Calculated properties

| crystal | space group | system | theory | result |
|---|---|---|---|---|
| cubic Sc₂O₃ | #206 | Ru incorporated on the Sc sublattice (Ru_Sc), substitutional site 8a, coordination number 6 with O ligands, mean bond length at the site 2.12 Å | r²SCAN | d_min(Ru–O), q = +4 1.88 angstrom; off-center displacement of Ru (charge state +4) 0.00 angstrom; d_min(Ru–O), q = +3 1.93 angstrom; off-center displacement of Ru (charge state +3) 0.01 angstrom; d_min(Ru–O), q = 0 2.07 angstrom; off-center displacement of Ru (charge state 0) 0.00 angstrom |
| rhombohedral BaTiO₃ | - | interstitial Ru (Ruᵢ) | HSE | d_min(Ru–O), q = +6 1.71 angstrom; d_min(Ru–O), q = +5 1.76 angstrom; d_min(Ru–O), q = +4 1.89 angstrom; d_min(Ru–O), q = +3 1.92 angstrom; d_min(Ru–O), q = +2 2.02 angstrom; d_min(Ru–O), q = +1 2.05 angstrom |
| MgAl₂O₄ spinel | - | Ru incorporated on the Al sublattice (Ru_Al) | DD-RSH-CAM | d_min(Ru–O), q = -1 2.10 angstrom; off-center displacement of Ru (charge state -1) 0.00 angstrom; d_min(Ru–O), q = -2 2.16 angstrom; off-center displacement of Ru (charge state -2) 0.00 angstrom |
| PbZrO₃ | #55 | interstitial Ru (Ruᵢ) | r²SCAN | d_min(Ru–O), q = +5 1.91 angstrom; d_min(Ru–O), q = +2 2.13 angstrom; d_min(Ru–O), q = +1 2.15 angstrom; d_min(Ru–O), q = 0 2.15 angstrom; d_min(Ru–O), q = -2 2.13 angstrom; d_min(Ru–O), q = -4 2.14 angstrom |